{"formula": "CaRh₂GaSi", "sg": "I4mm", "xc": "PBEsol", "bulk modulus B [GPa]": 116}
{"formula": "TiZr₂Pt", "sg": "Ama2", "case": "in the TiNb₂Pt lattice", "xc": "PBEsol", "electronic density of states near the Fermi level (within about 0.2 eV) [states/eV per atom]": 1.014}
{"formula": "zincblende ZnS", "case": "+1% uniaxial deformation along [110]", "xc": "PET-MAD-S 1.6 (machine-learned potential)", "total energy per atom referenced to zero strain [meV per atom]": 0.447, "uniaxial tensile stress (negative in compression) [GPa]": 0.826}
{"formula": "YNiB₂", "sg": "Amm2", "case": "pressurized to 6 GPa", "xc": "r²SCAN", "longest Y bond length in the first coordination shell [Å]": 3.095, "volumetric strain [%]": -4.129}